| formula | space group | functional | energy of formation [eV per atom] |
|---|---|---|---|
| Ag1 Na1 O2 | C2/c, no. 15 | HSE06 | -0.5 |
| Al1 Cu1 Pt2 | P4/mmm, no. 123 | PBEsol | -0.7 |
| Al1 Mo1 Ni1 Ti1 | F-43m, no. 216 | PBEsol | -0.2 |
| As2 Be2 Ge1 P2 Sn1 | C2, no. 5 | optPBE-vdW | -0.2 |